Calculations on the intrinsic stacking fault on (111) in Pd [Fm-3m] (under 3% compressive strain along the plane's normal, counting the work against that constant stress) with r2SCAN (remark: not checked against measurements) yield a fault energy of 204 mJ/m². Calculations on the I$_2$ stacking fault on (0001) in aluminum nitride [P6$_3$mc] (under 3% tensile strain along the plane's normal, counting the work against that constant stress) with LDA on r²SCAN geometries (remark: not checked against measurements) yield a fault energy of 136 mJ/m². Calculations on the I$_2$ stacking fault on (0001) in zirconium [P6$_3$/mmc] (under 3% compressive strain along the plane's normal, counting the work against that constant stress) with RPBE on r²SCAN geometries (remark: not checked against measurements) yield a fault energy of 240 mJ/m². Calculations on the (0001) intrinsic stacking fault with ...ABABCBCB... stacking in zinc oxide [P6$_3$mc] (with 10×10²⁰ free holes per cm³) with HSE06 on r²SCAN geometries (remark: not checked against measurements; the cell has little or no gap) yield a fault energy of 40.4 mJ/m². With RPBE on r²SCAN geometries, we obtain for the superlattice intrinsic stacking fault (SISF) on (111) in Cu$_3$Au [Pm$\bar{3}$m] (with a shift of 1/3[-1-12], under 2% compressive biaxial strain in the plane) (remark: the same calculation in r2SCAN missed its lab check) a fault energy of 31.9 mJ/m². Calculations on the cubic stacking inclusion, four layers thick, on (0001) in gallium nitride [P6$_3$mc] (both faces together) with LDA on r²SCAN geometries (remark: not checked against measurements) yield a fault energy of 83.6 mJ/m². With HSE06 on r²SCAN geometries, we obtain for the I2 stacking fault on (0001) in a random wurtzite Al0.667In0.333N alloy (without segregation) (remark: the same calculation in r2SCAN missed its lab check; one plane may not have kept its fault) a fault energy of 127 mJ/m². With HSE06 on r²SCAN geometries, we obtain for the extrinsic SF on (111) in zinc telluride [F$\bar{4}$3m] (remark: not checked against measurements) a fault energy of 17.3 mJ/m². Calculations on the hexagonal stacking inclusion, four layers thick, on (111) in carbon [Fd$\bar{3}$m] (both faces together) with LDA on r²SCAN geometries (remark: not checked against measurements) yield a fault energy of 587 mJ/m². Calculations on the (111) CTB in boron arsenide [F$\bar{4}$3m] (a rotation twin, with 10×10²⁰ free holes per cm³) with PBEsol on r²SCAN geometries (remark: not checked against measurements) yield a fault energy of -1.2 mJ/m². Calculations on the (111) complex stacking fault in Cu$_3$Pt [Pm$\bar{3}$m] (with a shift of 1/6[11-2]) with RPBE on r²SCAN geometries (remark: the same calculation in r2SCAN missed its lab check) yield a fault energy of 104 mJ/m². With HSE06 on r²SCAN geometries, we obtain for the intrinsic stacking fault on (111) in Ge [Fd-3m] (with 2×10²⁰ free electrons per cm³) (remark: not checked against measurements) a fault energy of 67.5 mJ/m².